crystal  symmetry  system  method  remark  result
reaction HF + Ge(OH)(GeH3)2(SiH3) → GeH4 + GeF(OH)(GeH3)(SiH3) in aqueous solution  -  un-ionized molecules at 1 M in pure water, without explicit solvation  ωB97M-V/SMD//B3LYP-D4  checked against only a few measurements; the continuum hydrates HF too weakly  ΔG of reaction (25 °C) -44.2 kJ mol⁻¹; electronic energy difference ΔEel (products minus reactants) -34.3 kJ mol⁻¹
W  Im-3m  freestanding 1.35 nm thick membrane with (110) surface orientation, made, thickness of 6 atomic planes  RPBE on rescaled r2SCAN geometries  -  N(EF) 0.602 states/(eV atom)
scandium-doped TiO2 anatase (2 Sc in place of titanium and 1 vacant oxygen site in 24 formula units)  -  minimum-energy arrangement among those tried, cell and ions relaxed to zero stress, Pmm2  HSE06 on r2SCAN+rVV10 geometries  not checked against measurements  theoretical bandgap energy 3.76 eV
Ru(0001) slab with an ordered (2×2) overlayer of O adatoms in threefold hcp positions (¼ monolayer)  -  C atom (bonded to 3 H and C; one of 3 alike) of intact adsorbed tBuNH2, adsorption density 0.99 nm⁻²  PBEsol ΔSCF on r2SCAN+rVV10 geometries  its lab check passed, but had no case like this; the hole is probably overscreened in this small cell  C 1s core-electron binding energy (CEBE) from EF on a scale anchored to one measured line 284.50 eV
methylated amorphous SiO2 with 2.8 Si-CH3/nm² and 1.4 OH/nm² (model of SiOCH)  -  PH3 adsorbed, supercell area of 1.45 nm²  optB88-vdW//r2SCAN+rVV10  not checked against measurements; one patch of a glass that a learned potential made; the slab may have a lower form  molecular adsorption energy, E(surface + molecule) − E(surface) − E(molecule) -0.50 eV
3C-SiC  F-43m  Hf on C's site  HSE06  spin-orbit coupling matters here, and is left out; less sure for a partly filled d or f shell; a charge may not be stable  (+1/0) defect level above the top of the valence band 1.70 eV; (+1/0) defect level below the bottom of the conduction band 0.52 eV
amorphous mixed oxide of indium, gallium and zinc in the atomic proportions 1:1:4  -  O atom (neighbours Ga at 1.88 Å (which has 3 O), Zn at 1.95 Å (4 O), Zn at 2.01 Å (4 O), In at 2.39 Å (5 O); 2.67 Å from the defect) at an O vacancy holding one H (charge -1; as H on metal; the missing O was bonded to 1 In, 1 Ga and 1 Zn; nearest metals Ga at 2.0 Å, In at 2.1 Å, Zn at 2.4 Å, In at 3.2 Å and Zn at 3.5 Å)  r2SCAN  not checked against measurements; a learned potential made the glass; it may ionize in a larger cell; metals trap two of the electrons, and in HSE06 such forms are almost never as stable as charge +1; without the cell's charged background, about 0.2 eV higher per unit of positive charge; with the core hole its sign may differ  initial-state O 1s core-level shift (CLS) from the mean O binding energy in the defect-free film -0.18 eV; initial-state O 1s core-level shift (CLS) from the same atom's binding energy in the pristine structure -0.27 eV
AlN(10-10), with one NH2 on each top Al and one H on each top N  -  reaction N-H* + HfCl4 → N-HfCl3* + HCl (first ligand exchange), 0.93 nm² cell  rev-vdW-DF2//r2SCAN+rVV10  r2SCAN+rVV10 missed its lab check on barriers; other bonds change too  activation energy from the adsorbed state 0.75 eV; ETS relative to separated reactants -1.12 eV; ΔE‡_rev (referenced to an intermediate) 0.53 eV; energetic span of the reaction path, desorption included (largest rise from any state to a later one) 1.59 eV
2×1-reconstructed (100) face of germanium with one hydrogen atom chemisorbed on every dimer atom  -  band of the skeletal bend at Mo bonded to Cl, Ge and two O (one mode per cell) at the reacting site after the step Ge-H* + MoO2Cl2 → Ge-MoO2Cl* + HCl, simulation cell of 1.3 nm²  rev-vdW-DF2  the product may have lower forms  harmonic vibrational frequency 313 cm^-1
aqueous cleavage of the Si-Si bond of SiH-Si across the dimer of a nine-atom cage cut from Si(100) and capped with H (a cluster model of silicon) by water  -  3 additional explicit water molecules, pure water, direct pathway without an adduct  PBE0-D3(BJ)/SMD//B3LYP-D4  this method missed its lab check; the change with temperature is unreliable  log10 of the reaction rate per bond in 1/s from the Eyring equation for pure water at 80 °C -2.0; log10 of the reaction rate per bond in 1/s from the Eyring equation for pure water at 160 °C -0.6
reaction chd* → cyclo[CH2CHCHCHCHCH]* + H* on Si-terminated C54-TiSi2(111)  -  chd: 1,3-cyclohexadiene  r2SCAN+rVV10//rev-vdW-DF2  not checked against measurements  surface reaction energy ΔE, each adsorbate in its own cell 0.22 eV
reactant complex of the gas-phase reaction Hf(CH3)2Cp2 + Si(OH)2(OSiH3)2 → Hf(OSi(OH)(OSiH3)2)(CH3)2Cp + CpH  -  singlet; second reactant: a molecular model of a geminal silanol; surface modeled: silica  ωB97M-V//ωB97X-D3(BJ)  not checked against measurements  298 K enthalpy referenced to the isolated reactants -28.7 kJ mol⁻¹